DFT results

| compound | system | method | remark | result |
|---|---|---|---|---|
| gas-phase reaction HfCl4 + cyclo[OSiH2OSiH2OSiH2OSiH2] → Hf(OSiH2OSiH2OSiH2OSiH2Cl)Cl3 | second reactant: a molecular model of a siloxane ring of four Si; surface modeled: silica | ωB97M-V//ωB97X-D3(BJ) | not checked against measurements; the new group bends back onto the metal, which a surface may not allow | reaction enthalpy ΔHr (298 K) -31.4 kJ mol⁻¹; reaction free energy ΔG at 100 °C and 1 bar 32.7 kJ mol⁻¹; reaction free energy ΔG at 200 °C and 1 bar 50.3 kJ mol⁻¹; reaction free energy ΔG at 300 °C and 1 bar 67.7 kJ mol⁻¹; reaction free energy ΔG at 400 °C and 1 bar 84.9 kJ mol⁻¹ |
| gas-phase reaction CH3CH(CH3)NCHCH3 → CH3CHCH3 + CH3CHN | - | r²SCAN-D4//PBE0-D3(BJ) | not checked against measurements | heat of reaction, ΔH, at 298 K 277.3 kJ mol⁻¹ |
| addition reaction MoO2Br2 + CH3OH → MoO(CH3O)(OH)Br2 in the gas phase | - | CCSD(T)//ωB97X-D3(BJ) | not checked against measurements | reaction enthalpy ΔHr (298 K) -16.4 kJ mol⁻¹ |
| gas-phase reaction RuCl3 → RuCl2 + Cl | - | CCSD(T)//PBE0-D3(BJ) | not checked against measurements; the program warned about an electronic state; spin-orbit coupling is treated only roughly | heat of reaction, ΔH, at 298 K 209.8 kJ mol⁻¹ |
| gas-phase reaction Al(CH3CH(CH3)O)(CH3)2 → Al(CH3CHO)(CH3)2 + CH3 | - | PBE0-D3(BJ) | not checked against measurements | heat of reaction, ΔH, at 298 K 342.0 kJ mol⁻¹; entropy change on reaction at a temperature of 298 K and a pressure of 1 bar 183 J/(mol K) |
| gas-phase reaction ZrCl3(NHEt) → ZrHCl3 + HN=CHMe | - | PBE0-D3(BJ) | not checked against measurements | ΔrH(298 K) 232.1 kJ mol⁻¹; reaction entropy at a temperature of 298 K and a pressure of 1 bar 157 J/(mol K) |
| gas-phase reaction GaH2Me → GaH + CH4 | - | r²SCAN-D4//PBE0-D3(BJ) | not checked against measurements | ΔrH(298 K) 60.1 kJ mol⁻¹ |
| gas-phase reaction SbH2(iPr) → SbH + C3H8 | - | r²SCAN-D4//PBE0-D3(BJ) | not checked against measurements | ΔrH(298 K) 59.5 kJ mol⁻¹ |
| the gas-phase reaction SbH2(NHMe) → SbH3 + HN=CH2 | - | PBE0-D3(BJ) | not checked against measurements | ΔrH(298 K) 96.8 kJ mol⁻¹; reaction entropy at a temperature of 298 K and a pressure of 1 bar 143 J/(mol K) |
| gas-phase reaction Ir(allyl)(C2H4)2 + H2 → IrH(C2H4)2 + propene | - | ωB97M-V//PBE0-D3(BJ) | not checked against measurements | ΔrH(298 K) 77.8 kJ mol⁻¹; Gibbs free energy of reaction at 298 K and 1 bar 53 kJ mol⁻¹; Gibbs free energy of reaction at 500 K and 1 bar 37 kJ mol⁻¹; Gibbs free energy of reaction at 700 K and 1 bar 23 kJ mol⁻¹ |
| formation of Al(CH2)(CH3)Cl and H2 from Al(CH3)2Cl and a free H atom via gas-phase abstraction | - | PBE0-D3(BJ)//ωB97X-D3(BJ) | - | reaction enthalpy ΔHr (298 K) -12.9 kJ mol⁻¹ |
| the gas-phase reaction SiMe2(NMe2)2 + HF → SiMeF(NMe2)2 + CH4 | - | r²SCAN-D4//PBE0-D3(BJ) | - | ΔrH(298 K) -170.7 kJ mol⁻¹ |
| gas-phase reaction Si(CH3)3(N(CH3)2) → Si(CH3)3(NCH3) + CH3 | - | rev-vdW-DF2//PBE0-D3(BJ) | - | heat of reaction, ΔH, at 298 K 343.5 kJ mol⁻¹ |
| gas-phase reaction In(Me-amd) + H2O → In(OH) + HMe-amd | Me-amd: N,N'-dimethylacetamidinato | PBE0-D3(BJ) | not checked against measurements | ΔrH(298 K) 18.5 kJ mol⁻¹; reaction entropy at a temperature of 298 K and a pressure of 1 bar 14 J/(mol K) |
| gas-phase reaction H2O + Si(NH2)(OSiH3)3 → NH3 + Si(OH)(OSiH3)3 | second reactant: a molecular model of an amino group on oxide; surface modeled: silicon oxynitride | CCSD(T)//ωB97X-D3(BJ) | not checked against measurements | reaction enthalpy ΔHr (298 K) -45.1 kJ mol⁻¹ |
| gas-phase oxidative addition CoCp(CO) + SiH2Cl2 → CoH(SiHCl2)Cp(CO) | - | r²SCAN-D4//ωB97X-D3(BJ) | the same calculation in ωB97M-V missed its lab check on transition metals' reaction enthalpies | reaction enthalpy ΔHr (298 K) -145.6 kJ mol⁻¹ |
| gas-phase reaction Si(OMe)4 + NH3 → Si(NH2)(OMe)3 + MeOH | - | ωB97M-V//PBE0-D3(BJ) | not checked against measurements | ΔrH(298 K) 49.0 kJ mol⁻¹; Gibbs free energy of reaction at 298 K and 1 bar 40 kJ mol⁻¹; Gibbs free energy of reaction at 500 K and 1 bar 32 kJ mol⁻¹; Gibbs free energy of reaction at 700 K and 1 bar 24 kJ mol⁻¹ |
| the gas-phase reaction Zr(NEtMe)4 → Zr(NHMe)(NEtMe)3 + C2H4 | - | r²SCAN-D4//PBE0-D3(BJ) | not checked against measurements | ΔrH(298 K) 81.3 kJ mol⁻¹ |
| gas-phase reaction Ti(N(CH3)2)3Cp → Ti(N(CH3)2)3 + Cp | - | CCSD(T)//PBE0-D3(BJ) | not checked against measurements | heat of reaction, ΔH, at 298 K 363.6 kJ mol⁻¹ |
| gas-phase reaction TiI4 → TiI3 + I | - | PBE0-D3(BJ) | not checked against measurements | heat of reaction, ΔH, at 298 K 229.2 kJ mol⁻¹; entropy change on reaction at a temperature of 298 K and a pressure of 1 bar 152 J/(mol K) |
| gas-phase reaction Hdmap → CH3N(CH3)CH2CHCH2 + H2O | Hdmap: 1-dimethylamino-2-propanol | ωB97M-V//PBE0-D3(BJ) | not checked against measurements | heat of reaction, ΔH, at 298 K 67.7 kJ mol⁻¹ |
| gas-phase reaction IrHF4 → IrF3 + HF | - | ωB97M(2)//PBE0-D3(BJ) | not checked against measurements; spin-orbit coupling is treated only roughly; a ground state's spin is unsure | ΔrH(298 K) 29.5 kJ mol⁻¹ |
| gas-phase formation of ZrHCl3 and Al(CH3)2Cl from ZrCl4 and AlH(CH3)2 via ligand exchange | - | ωB97M-V//ωB97X-D3(BJ) | not checked against measurements | reaction enthalpy ΔHr (298 K) 22.3 kJ mol⁻¹; reaction free energy ΔG at 100 °C and 1 bar 16.9 kJ mol⁻¹; reaction free energy ΔG at 200 °C and 1 bar 15.2 kJ mol⁻¹; reaction free energy ΔG at 300 °C and 1 bar 13.5 kJ mol⁻¹; reaction free energy ΔG at 400 °C and 1 bar 11.8 kJ mol⁻¹ |
| gas-phase formation of SiHBr3 and SiH3SiH2Br from SiBr4 and Si2H6 via ligand exchange | - | ωB97M-V//ωB97X-D3(BJ) | not checked against measurements | reaction enthalpy ΔHr (298 K) -4.8 kJ mol⁻¹; reaction free energy ΔG at 100 °C and 1 bar -16.7 kJ mol⁻¹; reaction free energy ΔG at 200 °C and 1 bar -19.9 kJ mol⁻¹; reaction free energy ΔG at 300 °C and 1 bar -23.1 kJ mol⁻¹; reaction free energy ΔG at 400 °C and 1 bar -26.3 kJ mol⁻¹ |